Simulation summary

Compound, System, Theory, Result
P21/c HfO2, "epitaxially strained to the (001) plane of the polar phase at 0% biaxial strain, in its own lowest-energy orientation", r²SCAN+rVV10, average Bader charge per Hf atom 2.72 e; average Bader charge per O atom -1.36 e
antipolar Pbca phase of Hf0.5Zr0.5O2, "coherent with the (001) plane of the polar phase at +1% biaxial strain, in its own most stable orientation, one SQS supercell (Hf16Zr16O64)", r²SCAN+rVV10, average Bader charge per Hf atom 2.73 e; average Bader charge per Zr atom 2.69 e; average Bader charge per O atom -1.36 e